DFT results

rhombohedral Sc8Ge3Te4S [R-3m, #166]; r²SCAN; formation energy -1.33 eV/atom
tetragonal europium rhodium aluminum silicide (EuRhAl4Si2) [P4/mmm, #123]; r²SCAN; formation energy -0.63 eV/atom
tetragonal manganese tungsten silicide (Mn2WSi) [P4/mmm, #123]; r²SCAN; formation energy -0.07 eV/atom
monoclinic cesium praseodymium erbium selenide (Cs2PrErSe4) [P2/m, #10]; r2SCAN+rVV10; formation energy -2.02 eV/atom
monoclinic lithium phosphide (LiP2) [P2_1/c, #14]; r²SCAN; formation energy -0.47 eV/atom
orthorhombic Nb2Ni3Rh3 intermetallic [Pmmm, #47]; r²SCAN; formation energy -0.42 eV/atom
tetragonal sodium magnesium chromium hydride (Na2MgCrH6) [P4/mmm, #123]; r²SCAN; formation energy -0.22 eV/atom
triclinic C20H12FeN8Pd [P-1, #2]; r2SCAN+rVV10; formation energy 0.10 eV/atom
YScNiRu [F-43m]; r²SCAN; formation energy -0.42 eV/atom
tetragonal zinc indium aluminum selenide (ZnInAlSe4) [I-4, #82]; r2SCAN+rVV10; formation energy -0.85 eV/atom
CaHfO3 [Cmcm]; r²SCAN; formation energy -3.62 eV/atom [experimental value: CaHfO3 (Pnma): formation enthalpy -425.1 kcal/mol (298 K)]
orthorhombic YCoAl intermetallic [Pnma, #62]; r²SCAN; formation energy -0.38 eV/atom
orthorhombic SrPd2Au10 intermetallic [Fmmm, #69]; r²SCAN; formation energy -0.25 eV/atom
tetragonal Pt3Zn intermetallic [I4/mmm, #139]; r²SCAN; formation energy -0.36 eV/atom
monoclinic platinum vanadium selenide (Pt2VSe6) [P2_1/m, #11]; r2SCAN+rVV10; formation energy -0.52 eV/atom
Mn3Pd4Sn [I4/mmm]; r²SCAN; formation energy -0.50 eV/atom
TlInS [P21/m]; r2SCAN+rVV10; formation energy -0.42 eV/atom
CaZnGa3 [I-4m2]; r²SCAN; formation energy -0.44 eV/atom
Sc3NiN [Cmcm]; r²SCAN; formation energy -0.99 eV/atom
orthorhombic magnesium zinc chromium nitride (MgZn2CrN4) [Pmn2_1, #31]; r²SCAN; formation energy -0.48 eV/atom
triclinic C18H20N6O6 [P-1, #2]; r2SCAN+rVV10; formation energy -0.16 eV/atom
V3Fe5B2 [P4/mbm]; r²SCAN; formation energy -0.17 eV/atom
tetragonal LaPd3Ga4 intermetallic [P4/mmm, #123]; r²SCAN; formation energy -0.68 eV/atom
rhombohedral sodium yttrium chromium sulfide (Na4Y3CrS8) [R-3m, #166]; r²SCAN; formation energy -1.88 eV/atom
orthorhombic potassium thallium niobium oxide (K2TlNbO4) [Fmm2, #42]; r²SCAN; formation energy -2.12 eV/atom
InCrVF6 [P312]; r2SCAN+U; formation energy -2.73 eV/atom
monoclinic C7H12N4O3S [P2_1, #4]; r2SCAN+rVV10; formation energy -0.35 eV/atom
monoclinic Mg4Ag3Au2 intermetallic [C2/m, #12]; r²SCAN; formation energy -0.36 eV/atom
orthorhombic thallium indium neptunium oxide (TlIn2NpO8) [Cmmm, #65]; r²SCAN; formation energy -1.86 eV/atom
tetragonal iron germanide (Fe7Ge) [I4/mmm, #139]; r²SCAN; formation energy 0.01 eV/atom
rhombohedral Ti6Co7 intermetallic [R-3m, #166]; r²SCAN; formation energy -0.23 eV/atom
tetragonal TiAuAl2 intermetallic [P4/mmm, #123]; r²SCAN; formation energy -0.54 eV/atom